Computed values

Ga6S11 [P1], no spin by r2SCAN+rVV10 -> formation energy -0.69 eV/atom
NiPd2F6 [P21/c] by r2SCAN+U -> formation energy -1.67 eV/atom